DFT results

formula, symmetry, case, theory, E_surf [J/m2]
orthorhombic SnAg₃, -, (100) facet, DFT (r2SCAN), 0.80
Ce₂N₂Te, No. 164, (011̄2) facet, r2SCAN+rVV10, 0.97
PdSr₂As₂, No. 71, (100) facet, DFT (r2SCAN), 0.96
BaSrPtBi, F-43m, (111) surface, DFT (r2SCAN), 0.12
NiLaGe₂, No. 63, "(001) facet, spin polarization neglected", DFT (r2SCAN), 1.12
YLiSi, No. 189, (101̄0) facet, r2SCAN+rVV10, 1.52
ordered CaHf₀.₅Zr₀.₅Sb, No. 115, (001) facet, r2SCAN+rVV10, 0.57
LaNi2Cu3, P6/mmm, "(10-10) surface, no spin", DFT (r2SCAN), 1.56
Sn₂Y, No. 63, (111) facet, DFT (PBE), 0.80
YCuS2, Pnma, (101) surface, r2SCAN+rVV10, 0.71
InPd₂La, No. 194, (112̄0) facet, DFT (r2SCAN), 1.09
NiTiAs, No. 216, "(111) facet, spin polarization neglected", r2SCAN+rVV10, 1.52
Ca2Ni4Al9Si5, P-3m1, "(0001) surface, another cut, no spin", DFT (r2SCAN), 1.29
VRuN, No. 156, (0001) facet, r2SCAN+rVV10, 2.27
Pd₆Ba₂Sb, No. 12, "(001) facet, alternative slab cut", DFT (r2SCAN), 0.82
cubic antiperovskite SnCa₃O, -, (110) facet, DFT (PBE), 0.84